Simulation summary

| Compound | System | Method | Closest-contact distance between adsorbate P and surface H atoms not bonded to each other [Å] | Largest Δr(P–H) upon adsorption [Å] |
|---|---|---|---|---|
| PH3 on the (0001) face of β-Si3N4 carrying 6.0 Si–H and 6.0 NH per square nanometre | coverage 0.67 × 10¹⁴ cm⁻², molecular state | r²SCAN+rVV10 | 2.82 | -0.002 |